Simulation summary

KNOF2 (space group Pnma, no. 62) / HSE06 / calculated Eg: 5.07 eV
AgSn4Sb5 (space group I4/mmm), (001) surface, 15.0 Å film / SOGGA / calculated Eg: 0.00 eV
Ni5Al3(100) surface (space group Pbam, no. 55), film 7.4 angstroms in thickness / r2SCAN / calculated Eg: 0.00 eV
Ta4W3(010) surface (space group Cm, no. 8), film 6.4 angstroms in thickness / PBEsol / calculated Eg: 0.00 eV
CoCu2(001) surface (space group P2/m, no. 10), film 12.3 angstroms in thickness / HSE06 / calculated Eg: 0.00 eV
ordered Mg0.8Zn0.2Se(11-20) surface (space group R3m, no. 160), film 6.2 angstroms in thickness / HSE06 / calculated Eg: 3.46 eV
ZrCu2Sn (space group P63/mmc), (10-10) surface, 7.4 Å film / HSE12s / calculated Eg: 0.00 eV
Fe5Al4Si(110) surface (space group P4/mmm, no. 123), film 6.0 angstroms in thickness / r2SCAN / calculated Eg: 0.00 eV